Computed values

Calculations on thermal atomic layer deposition of Ir on Ir(111) from IrCl(CO)3 and B2H6, with IrCl(CO)3 dosed first (doses: 10 Pa for 2 s then 100 Pa for 10 s, with 5 s purges) with a mean-field microkinetic model on optB88-vdW//rev-vdW-DF2 (worse than guessing on published processes) (remark: this model missed its lab check; the model has no sink for the precursor's carbon, so any that stays limits growth; saturation is unsure, as dense layers rebuild the surface; unlimited, CVD-like growth from an endless supply of gas) yield a net growth per cycle (GPC) of Ir at 200 °C of 72 atoms/nm², a net growth per cycle (GPC) of Ir at 300 °C of 100 atoms/nm² and a net growth per cycle (GPC) of Ir at 400 °C of 2100 atoms/nm².